formula & symmetry & case & theory & remark & result \\
\hline
interstitial F near the interface of amorphous Al2O3 on amorphous InGaZnO4 & - & 0.2 Å into the amorphous Al2O3 from interface 1, bonded to 2 Al at charge +1, bonded to 3 Al at charge -1 & HISS & one site in one model; includes a wider rearrangement of the stack; involves a charge at which the stack's own anions bond to each other; the defect moves or rebonds away from this site; the same calculation in HSE06 missed its lab check & thermodynamic charge-state transition energy (+1/-1) measured from the valence band top of amorphous InGaZnO$_{4}$ 1.78 eV \\
uncovered Ru(10$\bar{1}$0) substrate & - & recoil ejection of Ru from the surface, Ru recoil of 17.2 eV, one trajectory, polar 50° from the outward normal, azimuth random among open directions, the Ru being the highest atom with 8 bonds to surface Ru atoms, 0.92 nm² cell, 0 K & r2SCAN molecular dynamics & - & displacement of Ru along the outward surface normal after 132.71 fs 3.52 angstrom; displacement of Ru along the outward surface normal after 177.47 fs 4.02 angstrom; displacement of Ru along the outward surface normal after 234.12 fs 4.50 angstrom \\
clean (0001) surface of β-Si$_{3}$N$_{4}$ & - & C atom (bonded to 3 H and Si; one of 2 alike) of intact adsorbed SiMe2(NMe2)2, surface coverage 0.67 nm⁻² & PBEsol ΔSCF on r2SCAN+rVV10 geometries & its lab check passed, but had no case like this; the surface is metastable, as it has a lower form; at best metastable, as a reacted form is lower & binding energy E$_{b}$ of the carbon 1s level with respect to the vacuum level of the surface without adsorbates (calibrated to one measured line) 290.35 eV \\
gas-phase dissociation CoH(cod) → CoH + cod & - & cod: 1,5-cyclooctadiene & r2SCAN-D4//ωB97X-D3(BJ) & not checked against measurements; a ground state's spin is unsure & bond dissociation energy at 0 K 2.07 eV \\
amorphous Ga-Zn oxide (Ga:Zn = 1:2) & - & O atom (neighbours Zn at 1.94 Å (which has 4 O), Ga at 1.95 Å (5 O), Zn at 2.00 Å (5 O), Zn at 2.06 Å (5 O)), defect-free, quenched sample 3, 1 eV broadening, energy scale calibrated to ZnO's measured peak & LAK with a full core hole on r2SCAN geometries & not checked against measurements; a learned potential made the glass & O K-edge XAS peak cross-section (1st of 2 peaks) 1.18 Mb; O K-edge XAS peak cross-section (peak 2 of 2) 0.73 Mb \\
gaseous MgBr2 & - & name: magnesium dibromide & G0W0@ωB97X-D3(BJ)//ωB97X-D3(BJ) & not checked against measurements & BE of occupied level 2 (levels counted from the highest, degeneracies grouped) 11.8 eV; BE of occupied level 3 (levels counted from the highest, degeneracies grouped) 12.6 eV; BE of occupied level 4 (levels counted from the highest, degeneracies grouped) 23.6 eV \\
HfO$_{2}$:N,H in the polar Pca21 orthorhombic phase, 3.12% N and 3.12% H anion-site substitution & - & variable-cell relaxation to zero stress, Hf$_{32}$O$_{60}$N$_{2}$H$_{2}$ supercell & r2SCAN+rVV10 & not checked against measurements & a-axis lattice parameter 5.226 angstrom; b 5.020 angstrom; cell length c 5.056 angstrom \\
bare AlN(10-10) & - & band of the C-H stretch of CH3 bonded to N (the 4th highest in wavenumber of 6 such; 2 modes per cell) at the reacting site after the step Hf(NMe2)4 → Hf(NMe2)3* + NMe2*, 0.9 nm² cell & r2SCAN+rVV10 & the product may have lower forms & intensity-weighted band centre (harmonic) 3014 cm^-1; Morse estimate of the anharmonic vibrational wave number 2881 cm^-1; ω$_{harm}$ (D in place of H) 2217 cm^-1 \\
alpha-Al2O3 & R-3c & Ge on Al's site next to interstitial O, charge 0, spin 1/2, about C1 symmetry, nucleus: Al with 7 O at 1.85 to 2.15 Å, 1.87 Å from the atom with the most spin & DD-PBE0 on HSE06 geometries & this charge is never the stable one & ²⁷Al quadrupolar coupling constant 2.38 MHz; local spin population from Voronoi analysis -0.009 electrons \\
Si$_{3}$Ge (space group P-4m2) in which Be replaces 6.25% of the Ge atoms (7.5×10²⁰ cm⁻³) & - & long-range-ordered alloy, regularly spaced neutral dopants, constrained to the pristine r2SCAN cell, no SO coupling & TASK on r2SCAN geometries & not checked against measurements & free-hole density normalized to the dopant density (p/N$_{dop}$) 2 \\
amorphous oxide of In and Ga in the atomic ratio 1:1 & - & O atom (bonded to 2 In and 2 Ga; 3.84 Å from the defect) at interstitial H (charge -1; as H on metal; nearest metals Ga at 1.7 Å, Ga at 2.0 Å, In at 3.1 Å, In at 3.1 Å and In at 3.3 Å) & HSE06 on r2SCAN geometries & such values missed their lab check; a learned potential made the glass; usually not the lowest form at this charge & ¹⁷O quadrupole coupling C_Q (eQV_zz/h) 3.07 MHz \\
B4C & Cm & interstitial Ar, in the growth that favours it most, with chemical potentials relative to the elements of 0 eV for Ar & r2SCAN with HSE06 band edges & a lower state may be missing; not checked against measurements & formation energy at the VBM for charge state +1 10.35 eV; formation energy at the VBM for charge state -1 15.26 eV \\